DFT-LDA run on trigonal Al2As2GaP [P3m1], (11-20) slab, slab thickness = 7.9 Å finished: IP = 5.55 eV